VTiO₃ [R3̄, #148], temperature: 300 by Boltzmann equation in r2SCAN -> average frequency-normalised phonon linewidth at 300 K (Boltzmann transport, r2SCAN) 1.30 %, fraction of the phonon thermal conductivity carried by interband tunneling at 300 K (r2SCAN BTE) 2.24 %